Computed values

Task: estimate the PBEsol result for a neutral C vacancy defect in HfZr2CN2 (space group P3m1) (cell size N_atoms = 24).
Answer: density of states within about 0.4 eV of the Fermi energy 0.295 states/eV per atom

Task: estimate the PBE+D3(BJ) result for WSSe (space group Cm).
Answer: unit-cell parameter a 12.68 Å, b lattice parameter 3.220 Å, cell parameter along the c axis 5.572 Å, density 8.723 g/cm3, ⟨dNN⟩ 2.447 Å and cell angle beta (conventional cell) 99.17 °